Simulation summary

orthorhombic NbO6SbTi in Pna21 | HSE | computed band gap: 3.2 eV
Ba4VN4 in P-1 | HSE | computed least direct gap: 0.52 eV